a-In-Zn-O (cation ratio In:Zn = 1:2), In atom (neighbours O at 2.13, 2.14, 2.16, 2.24, 2.28 and 2.29 Å; nearest metal Zn at 3.02 Å; 4.77 Å from the defect) at interstitial H (charge 0; as H on metal; nearest metals Zn at 1.7 Å, Zn at 1.8 Å, Zn at 2.5 Å, Zn at 3.1 Å and In at 3.3 Å) by HSE06 on r2SCAN geometries (remark: a learned potential made the glass; the structure isn't a minimum in HSE06; this method's Ga and In couplings were 30 to 70% too small in two measured radicals; the isotropic part lacks core polarization; this form is never the stable one in HSE06) => Fermi contact term for ¹¹⁵In -60.7 MHz, A_min(¹¹⁵In) (hyperfine principal value of smallest magnitude) -58.5 MHz, intermediate-magnitude principal value of the ¹¹⁵In hyperfine tensor -61.4 MHz, largest-magnitude eigenvalue of the In-115 hyperfine matrix -62.2 MHz
amorphous indium gallium zinc oxide with an atomic ratio of In:Ga:Zn = 1:4:1, In atom (neighbours O at 2.14, 2.15, 2.16, 2.22 and 2.23 Å; nearest metal Ga at 3.00 Å; 4.3 Å from the defect) at an O vacancy (charge +1; the missing O was bonded to 1 In and 2 Ga; nearest metals In at 1.2 Å, Ga at 2.6 Å, Ga at 3.1 Å, Ga at 3.3 Å and Zn at 3.4 Å) by LAK on r2SCAN geometries (remark: not checked against measurements; a learned potential made the glass; the isotropic part lacks core polarization; this form is never the stable one in HSE06) => Fermi contact term for ¹¹⁵In 55.3 MHz, A_min(¹¹⁵In) (hyperfine principal value of smallest magnitude) 54.7 MHz, intermediate-magnitude principal value of the ¹¹⁵In hyperfine tensor 55.4 MHz, largest-magnitude eigenvalue of the In-115 hyperfine matrix 55.8 MHz
amorphous In-Zn oxide (In:Zn = 2:1), In atom (neighbours O at 2.11, 2.12, 2.16, 2.19, 2.19 and 2.32 Å; nearest metal Zn at 2.97 Å; 3.42 Å from the defect) at interstitial H (charge 0; as H on metal; nearest metals Zn at 1.7 Å, In at 2.1 Å, Zn at 3.0 Å, Zn at 3.3 Å and In at 3.4 Å) by LAK on r2SCAN geometries (remark: a learned potential made the glass; the structure isn't a minimum in HSE06; the isotropic part lacks core polarization; this form is never the stable one in HSE06) => Fermi contact term for ¹¹⁵In -40.9 MHz, A_min(¹¹⁵In) (hyperfine principal value of smallest magnitude) -40.4 MHz, intermediate-magnitude principal value of the ¹¹⁵In hyperfine tensor -40.6 MHz, largest-magnitude eigenvalue of the In-115 hyperfine matrix -41.6 MHz
a-In-Ga-O (cation ratio In:Ga = 1:1), In atom (neighbours O at 2.03, 2.07, 2.08 and 2.12 Å; nearest metal In at 3.25 Å; 2.13 Å from the defect) at an O vacancy (charge +1; the missing O was bonded to 3 In and 1 Ga; nearest metals In at 1.9 Å, In at 2.1 Å, Ga at 2.4 Å, In at 2.6 Å and In at 3.8 Å) by LAK on r2SCAN geometries (remark: not checked against measurements; a learned potential made the glass; the isotropic part lacks core polarization; this form is never the stable one in HSE06) => Fermi contact term for ¹¹⁵In 279 MHz, A_min(¹¹⁵In) (hyperfine principal value of smallest magnitude) 256 MHz, intermediate-magnitude principal value of the ¹¹⁵In hyperfine tensor 261 MHz, largest-magnitude eigenvalue of the In-115 hyperfine matrix 319 MHz
amorphous indium gallium zinc oxide with an atomic ratio of In:Ga:Zn = 3:1:1, In atom (neighbours O at 2.02, 2.05, 2.09 and 2.14 Å; nearest metal In at 3.14 Å; 2.15 Å from the defect) at an O vacancy (charge +1; the missing O was bonded to 4 In; nearest metals In at 2.2 Å, In at 2.2 Å, In at 2.3 Å, In at 2.3 Å and Ga at 3.8 Å) by LAK on r2SCAN geometries (remark: not checked against measurements; a learned potential made the glass; it may ionize in a larger cell; the isotropic part lacks core polarization; this form is never the stable one in HSE06) => Fermi contact term for ¹¹⁵In 59.0 MHz, A_min(¹¹⁵In) (hyperfine principal value of smallest magnitude) 53.0 MHz, intermediate-magnitude principal value of the ¹¹⁵In hyperfine tensor 53.0 MHz, largest-magnitude eigenvalue of the In-115 hyperfine matrix 70.0 MHz
amorphous indium gallium zinc oxide with an atomic ratio of In:Ga:Zn = 1:3:2, In atom (neighbours O at 2.10, 2.11, 2.17, 2.17, 2.26 and 2.29 Å; nearest metal Ga at 2.93 Å; 5.03 Å from the defect) at an O vacancy holding one H (charge 0; as H on metal; the missing O was bonded to 1 In, 1 Ga and 1 Zn; nearest metals Zn at 1.8 Å, Ga at 1.8 Å, In at 2.5 Å, Ga at 3.1 Å and Zn at 3.2 Å) by HSE06 on r2SCAN geometries (remark: not checked against measurements; a learned potential made the glass; this method's Ga and In couplings were 30 to 70% too small in two measured radicals; the isotropic part lacks core polarization; this form is never the stable one in HSE06) => Fermi contact term for ¹¹⁵In 94.0 MHz, A_min(¹¹⁵In) (hyperfine principal value of smallest magnitude) 90.0 MHz, intermediate-magnitude principal value of the ¹¹⁵In hyperfine tensor 91.0 MHz, largest-magnitude eigenvalue of the In-115 hyperfine matrix 100 MHz
InGaZnO4 in a low-density amorphous state at 4.75 g/cm³, In atom (neighbours O at 2.09, 2.10, 2.15, 2.19 and 2.23 Å; nearest metal Ga at 2.99 Å; 4.68 Å from the defect) at an O vacancy holding one H (charge 0; as H on metal; the missing O was bonded to 1 In, 1 Ga and 1 Zn; nearest metals Zn at 1.7 Å, Ga at 1.9 Å, In at 2.8 Å, Ga at 3.2 Å and Zn at 3.7 Å) by r2SCAN (remark: not checked against measurements; a learned potential made the glass; it may ionize in a larger cell; this method's Ga and In couplings were 30 to 70% too small in two measured radicals; the isotropic part lacks core polarization; this form is never the stable one in HSE06) => Fermi contact term for ¹¹⁵In 240 MHz, A_min(¹¹⁵In) (hyperfine principal value of smallest magnitude) 239 MHz, intermediate-magnitude principal value of the ¹¹⁵In hyperfine tensor 239 MHz, largest-magnitude eigenvalue of the In-115 hyperfine matrix 242 MHz
a-In-Zn-O (cation ratio In:Zn = 1:3), In atom (neighbours O at 2.07, 2.10, 2.13, 2.19 and 2.27 Å; nearest metal Zn at 2.98 Å; 4.03 Å from the defect) at an O vacancy (charge +1; the missing O was bonded to 2 In and 2 Zn; nearest metals Zn at 1.8 Å, In at 2.1 Å, Zn at 2.2 Å, In at 2.9 Å and Zn at 3.0 Å) by HSE06 on r2SCAN geometries (remark: not checked against measurements; a learned potential made the glass; it may ionize in a larger cell; this method's Ga and In couplings were 30 to 70% too small in two measured radicals; the isotropic part lacks core polarization; this form is never the stable one in HSE06) => Fermi contact term for ¹¹⁵In 57.7 MHz, A_min(¹¹⁵In) (hyperfine principal value of smallest magnitude) 56.0 MHz, intermediate-magnitude principal value of the ¹¹⁵In hyperfine tensor 56.4 MHz, largest-magnitude eigenvalue of the In-115 hyperfine matrix 60.7 MHz